Sn3Cd3Cu2Rb10Sb2 [Cmcm] was studied in HSE, where its calculated direct band gap equals 0.55 eV and its calculated Eg^SOC equals 0.55 eV.

Within r2SCAN+rVV10, WFeSi [F-43m] is found to have a magnetic moment of 0.00 Bohr magnetons per atom.

Within r2SCAN with the gap of HSE06, with independent particles, B3 beryllium telluride is found to have a largest principal static electronic refractive index n(0) of 2.61 and a Wemple–DiDomenico oscillator energy of 6.4 eV.

Within r²SCAN, CoReTb [P3m1] (remark: 4f moments left out) is found to have a magnetic moment of 0.00 Bohr magnetons per atom.

Within optB86b-vdW, TlTe2 [P-3m1] is found to have a cell volume per atom of 31.8 Å³/atom.

Within G0W0 with spin-orbit coupling, BAsO3 [P212121] is found to have a calculated band gap Eg of 7.77 eV.

La3Al4O7 [C2/m] was studied in r²SCAN, where its density ρ equals 5.82 g cm⁻³, its atomisation energy per atom equals 6.18 eV per atom and its electronic DOS g(EF) equals 0.13 per eV per atom.

alpha-zinc metaphosphate was studied in r2SCAN, harmonic, where its lowest zone-center optical phonon frequency from r2SCAN (imaginary modes shown as negative) equals 98 cm-1, its highest zone-centre mode frequency from r²SCAN, neglecting LO–TO splitting equals 1260 cm-1, its lowest r2SCAN vibrational frequency among modes that double the unit cell (negative for an imaginary mode) equals 58 cm-1, its largest imaginary phonon frequency (r2SCAN, given as negative, 0 if none) equals 0 cm-1, its maximum phonon frequency (r2SCAN) equals 1355 cm-1 and its average phonon frequency (r2SCAN) equals 520 cm-1.

Bi4Pb7Te11Se2 [P-1] (temperature: 300) was studied in Boltzmann equation in PET-MAD, on a structure that the potential relaxed and DFT didn't, where its coherence fraction κC/κL at 300 K (MLIP, BTE) equals 36.78 %, its four-phonon scattering rate normalized to the total rate for heat-carrying phonons at 300 K (BTE with MLP force constants) equals 8.5 %, its κ-weighted median phonon MFP (MLIP, BTE, 300 K) equals 18.6 nm, its phonon thermal conductivity along a at 300 K from the BTE with MLIP force constants equals 0.70 W/mK, its κ_lat along the b axis at 300 K from the phonon Boltzmann equation with a machine-learned potential equals 0.66 W/mK and its κL,c(300 K) from MLIP + phonon BTE equals 0.65 W/mK.

Fe3MnO5 [Cmcm] was studied in r2SCAN+U, where its Λ50 (r2SCAN+U phonon BTE, 300 K) equals 16.1 nm and its r2SCAN+U BTE 4ph share of heat-carrying phonon scattering at T = 300 K equals 9.0 %.

Zr7CeO16 [I-4m2] was studied in r²SCAN, where its magnetic moment equals 0.00 Bohr magnetons per atom.

N2H8Pb2BiTe3F3 [R3m] was studied in r2SCAN with spin-orbit coupling, where its r2SCAN+SOC band gap equals 0.38 eV.

OsRe2C [P-6m2] was studied in r²SCAN, where its cell volume per atom equals 12.2 Å³/atom.

Within HSE, RuBa3H6O [P4/mbm] is found to have a calculated direct band gap of 3.42 eV.

TaWNi2B2 [P21/m] was studied in Meep, on r2SCAN, where its extinction ratio of the wire grid at 365 nm equals 36.9 dB and its WGP transmission T (λ = 365 nm) equals 64 %.

Au3Ag3Ge10P12 [R3m] was studied in r²SCAN, where its magnetic moment equals 0.00 Bohr magnetons per atom.

Within r²SCAN, MgTm5CaS8 [Immm] is found to have a cell volume per atom of 21.2 Å³/atom.

AlCaB3O7 [P3m1] was studied in r²SCAN, where its bulk elastic modulus equals 166 GPa.

Within r²SCAN, Zr3Li2N4 [P6_3/mmc] is found to have a bulk elastic modulus of 184 GPa.

Within r2SCAN+rVV10, In2O2F [Ibca] is found to have a reflectance contrast between polarisations at 633 nm of 8 points, an average interband ε2 from 800 to 2500 nm of 9.3, a ⟨σ_abs⟩/V over the 700–1350 nm band for a small sphere in H₂O of 45.9 μm² per μm³ and a ⟨σ_abs⟩/V over the 400–700 nm band for a small sphere in H₂O of 17.0 μm² per μm³.

The (021) facet of SbSiSe3 [P2_1/c] was studied in r2SCAN+rVV10 (remark: may be polar), where its γ_surf equals 0.41 J/m².

Within r2SCAN+rVV10, AuGaO2 [P63/mmc] is found to have a magnetic moment of 0.00 Bohr magnetons per atom.

Within r²SCAN, GaCu2Ca [P6_3/mmc] is found to have a density ρ of 5.24 g cm⁻³, an energy relative to competing phases of 7 meV per atom, an atomisation energy per atom of 3.48 eV per atom and an electronic DOS g(EF) of 0.36 per eV per atom.

The (0001) facet of BaSbO3 [R-3] was studied in r²SCAN, where its γ_surf equals 0.30 J/m².